{"compound": "the reaction AlCl2* → AlCl* + Cl* on Ru(0001)", "method": "harmonic transition-state theory on RPBE//rev-vdW-DF2", "log10 of the forward rate constant in s⁻¹ (200 °C)": 11.5, "log10 of the forward rate constant in s⁻¹ (300 °C)": 11.7, "log10 of the forward rate constant in s⁻¹ (400 °C)": 11.8, "log10 of the backward rate constant in s⁻¹ (300 °C, per site at unit coverages)": 9.0}
{"compound": "amorphous InGaZnO4 (a-InGaZnO4)", "system": "O atom (bonded to 1 In, 1 Ga and 2 Zn; 3.36 Å from the defect) at interstitial H (charge +1; as a hydroxyl; nearest metals Ga at 2.4 Å, Ga at 2.5 Å, Zn at 2.7 Å, Ga at 3.0 Å and Ga at 3.1 Å)", "method": "DFT (r2SCAN)", "remark": "such values missed their lab check; a learned potential made the glass", "quadrupole coupling C_Q of ¹⁷O [MHz]": -1.56, "field-gradient asymmetry η": 0.37}